First-principles data

We ran GGA-PBEsol on SnPbSi₂O₈ (C2/m) (remark: doubtful) and found that its mean electronic relative permittivity is 4.920 and its long-wavelength refractive index (mean over directions) is 2.218.
We ran r²SCAN on HfThCl₈ (I4̄m2) and found that its mean electronic relative permittivity is 3.826, its long-wavelength refractive index (mean over directions) is 1.956 and its birefringence (extraordinary less ordinary index) is -0.126.
We ran GGA-PBEsol on CsMg4Bi3 (P4/mmm) (remark: doubtful) and found that its mean electronic relative permittivity is 11.41 and its long-wavelength refractive index (mean over directions) is 3.378.
We ran GGA-PBEsol on Rb₂Li₂GeO₄ (C2/m) and found that its mean electronic relative permittivity is 3.706 and its long-wavelength refractive index (mean over directions) is 1.925.
When Zn₂Sb₂O₇ (C2/m) is calculated with GGA-PBEsol, the mean electronic relative permittivity is 4.045 and the long-wavelength refractive index (mean over directions) is 2.011.
When SrSc₂O₄ (strontium scandate) (Cmcm) is calculated with GGA-PBEsol, the mean electronic relative permittivity is 4.613 and the long-wavelength refractive index (mean over directions) is 2.148.
We ran r2SCAN+D3(BJ)-ATM on MgCdHg₂Te₄ (Pm) (remark: doubtful) and found that its mean electronic relative permittivity is 8.560 and its long-wavelength refractive index (mean over directions) is 2.926.
We ran GGA-PBEsol on Zn₂CdSe₂Te (Cmc2₁) (remark: doubtful) and found that its mean electronic relative permittivity is 7.984 and its long-wavelength refractive index (mean over directions) is 2.826.
We ran r²SCAN on Cs₂PoI₆ (I4/m) ((001) biaxial strain, ε = +4.5%) and found that its mean electronic relative permittivity is 4.310, its long-wavelength refractive index (mean over directions) is 2.076 and its birefringence (extraordinary less ordinary index) is 0.015.
We ran r2SCAN+D3(BJ) on Sr4CaO5 (I4/m) and found that its mean electronic relative permittivity is 3.529, its long-wavelength refractive index (mean over directions) is 1.879 and its birefringence (extraordinary less ordinary index) is -0.001.
When Na2MgZnB2N4 (C222) is calculated with AM05, the mean electronic relative permittivity is 3.380 and the long-wavelength refractive index (mean over directions) is 1.838.
When SrZn₂F₆ (P3̄1m) (uniaxial strain ε = -2% along [11̄00]) is calculated with r2SCAN+D3(BJ)-ATM, the mean electronic relative permittivity is 2.184 and the long-wavelength refractive index (mean over directions) is 1.478.
We ran GGA-PBEsol on K3Ag3P2 (R-3m) (on the lattice of K3Ag3As2) (remark: doubtful) and found that its mean electronic relative permittivity is 7.820 and its long-wavelength refractive index (mean over directions) is 2.796.
We ran GGA-PBEsol on KNaCdSe₂ (I4̄m2) (remark: doubtful) and found that its mean electronic relative permittivity is 5.701 and its long-wavelength refractive index (mean over directions) is 2.388.
When LaPbSbO₆ (P312) (under biaxial strain of +2% in the (112̄0) plane, other dimensions fixed) is calculated with SOGGA11, the mean electronic relative permittivity is 4.002 and the long-wavelength refractive index (mean over directions) is 2.000.
We ran GGA-PBEsol on ZrSnO₄ (C2/c) and found that its mean electronic relative permittivity is 5.222 and its long-wavelength refractive index (mean over directions) is 2.285.
We ran GGA-PBEsol on CuCdAlS₃ (Cm) (remark: doubtful) and found that its mean electronic relative permittivity is 7.116, its mean lattice thermal conductivity at 300 K is 6.947 W/(m K), its mean lattice thermal conductivity at 300 K with a single isotope of each element is 7.045 W/(m K) and its long-wavelength refractive index (mean over directions) is 2.667.
We ran r²SCAN on Mg4S2SeTe (Pm) and found that its mean electronic relative permittivity is 4.272 and its long-wavelength refractive index (mean over directions) is 2.067.
When BaSrZn₄O₆ (C2/m) is calculated with r2SCAN+D3(BJ), the mean electronic relative permittivity is 4.254 and the long-wavelength refractive index (mean over directions) is 2.062.
We ran r²SCAN on SrGe₄Se₂S₃ (Immm) (remark: doubtful) and found that its mean electronic relative permittivity is 20.41 and its long-wavelength refractive index (mean over directions) is 4.518.
When MgCd₃S₃Se (Cm) is calculated with r²SCAN, the mean electronic relative permittivity is 5.113 and the long-wavelength refractive index (mean over directions) is 2.261.
We ran DFT-LDA on Rb₂NaRhI₂Br₄ (C2/m) and found that its mean electronic relative permittivity is 4.422 and its long-wavelength refractive index (mean over directions) is 2.103.
When SrOF (C2/m) is calculated with DFT-LDA, the mean electronic relative permittivity is 2.679 and the long-wavelength refractive index (mean over directions) is 1.637.
We ran r2SCAN+D4 on CaBr₄ (P1̄) and found that its mean electronic relative permittivity is 4.348 and its long-wavelength refractive index (mean over directions) is 2.085.